Computed values

HISS run on beta-aluminum titanate finished: conduction-band effective mass = 2.39 mₑ
PBEsol run on KMgCuTe2 (P2/c) finished: conduction-band effective mass = 0.53 mₑ
PBEsol run on SrHOF (P63mc), sheared by +4.5% between the [1-100] and [11-20] axes finished: conduction-band effective mass = 0.49 mₑ
vdW-DF-cx run on Hf3ZrO8 (I-42m), ε_biax = +2% in the (001) plane finished: conduction-band effective mass = 0.81 mₑ
r2SCAN+SOC run on C4H7I2NTe2 (Cc), +3.6% uniaxial strain along [001] (remark: doubtful) finished: conduction-band effective mass = 1.91 mₑ
v2-sregTM run on MgHgZn3Te5 (Imm2) finished: conduction-band effective mass = 0.10 mₑ
PBEsol run on CsBiSSe (R3m), ε_biax = -0.8% in the (0001) plane finished: conduction-band effective mass = 0.19 mₑ
LDA run on Zn2Ge3O8 (C2/m) finished: conduction-band effective mass = 0.27 mₑ